DFT results

## CHF=CH → CHFC + H (gas phase), parent molecule: 2-fluorovinyl radical
r2SCAN-D4//ωB97X-D3(BJ) results
remark: not checked against measurements
bond dissociation energy (BDE) at 0 K: 4.39 eV

## gas-phase dissociation MoCp2Br → MoCp2 + Br
r2SCAN-D4//ωB97X-D3(BJ) results
remark: not checked against measurements
bond dissociation energy (BDE) at 0 K: 3.03 eV

## gas-phase dissociation MoO(OMe)2 → Mo(OMe)2 + O
r2SCAN-D4//ωB97X-D3(BJ) results
remark: not checked against measurements; a ground state's spin is unsure
bond dissociation energy (BDE) at 0 K: 7.14 eV

## gas-phase dissociation SnH(OMe) → Sn(OMe) + H
B2GP-PLYP-D3(BJ)//ωB97X-D3(BJ) results
remark: not checked against measurements
bond dissociation energy (BDE) at 0 K: 2.58 eV

## gas-phase dissociation Mo(O)EtCl → MoOCl + C2H5
CCSD(T)//ωB97X-D3(BJ) results
remark: not checked against measurements; some of this molecule's thresholds have a large triples correction; a ground state's spin is unsure
bond dissociation energy (BDE) at 0 K: 2.70 eV

## Nb–NH2 bond cleavage in gas-phase Nb(NH2)
B2GP-PLYP-D3(BJ)//ωB97X-D3(BJ) results
remark: not checked against measurements
bond dissociation energy (BDE) at 0 K: 3.91 eV

## the gas-phase dissociation Zn(NEtMe)2 → Zn(NEtMe) + NEtMe
PBE0-D3(BJ)//ωB97X-D3(BJ) results
remark: not checked against measurements
bond dissociation energy (BDE) at 0 K: 2.90 eV

## gas-phase dissociation BMe2(NSi2H6) → BMe(NSi2H6) + CH3
CCSD(T)//ωB97X-D3(BJ) results
remark: not checked against measurements
bond dissociation energy (BDE) at 0 K: 4.32 eV

## reaction BeF2(g) → BeF(g) + F(g)
r2SCAN-D4//ωB97X-D3(BJ) results
remark: not checked against measurements
bond dissociation energy (BDE) at 0 K: 6.97 eV

## gas-phase dissociation InMe3(PH3) → InMe2(PH3) + CH3
ωB97M-V//ωB97X-D3(BJ) results
remark: not checked against measurements
bond dissociation energy (BDE) at 0 K: 2.81 eV

## gas-phase dissociation Ta(CH2Ph)Cl4 → Ta(CH2Ph)Cl3 + Cl
B2GP-PLYP-D3(BJ)//ωB97X-D3(BJ) results
remark: not checked against measurements
bond dissociation energy (BDE) at 0 K: 3.90 eV

## reaction CoFCl2(g) → CoFCl(g) + Cl(g)
CCSD(T)//ωB97X-D3(BJ) results
remark: not checked against measurements
bond dissociation energy (BDE) at 0 K: 2.00 eV

## loss of SiH3 from Co(SiH3)(CO) to give Co(CO) in the gas phase
CCSD(T)//ωB97X-D3(BJ) results
remark: not checked against measurements
bond dissociation energy (BDE) at 0 K: 2.66 eV

## reaction MoCl6(g) → MoCl5(g) + Cl(g)
B2GP-PLYP-D3(BJ)//ωB97X-D3(BJ) results
remark: not checked against measurements
bond dissociation energy (BDE) at 0 K: 1.61 eV

## the gas-phase dissociation AuO → Au + O
PBE0-D3(BJ)//ωB97X-D3(BJ) results
remark: not checked against measurements; includes a large, rough spin-orbit shift
bond dissociation energy (BDE) at 0 K: 2.20 eV

## reaction AuI2(g) → AuI(g) + I(g)
PBE0-D3(BJ)//ωB97X-D3(BJ) results
remark: not checked against measurements
bond dissociation energy (BDE) at 0 K: 2.06 eV